When Sn3SiS4Se4 (space group P-3m1) is calculated with rev-vdW-DF2, the volume is 23 Å³/atom.